r²SCAN+rVV10 gives Tl<sub>2</sub>HgSn<sub>3</sub>Br<sub>8</sub> (R3m, No. 160) a mean Tl Bader volume of 38.3 Å³, a mean Hg Bader volume of 49.1 Å³, a mean Sn Bader volume of 23.8 Å³ and a mean Br Bader volume of 40.4 Å³.

r²SCAN+rVV10 predicts that RbKSe3 (Cmc21) has a VB1–VB2 splitting of 0.12 eV.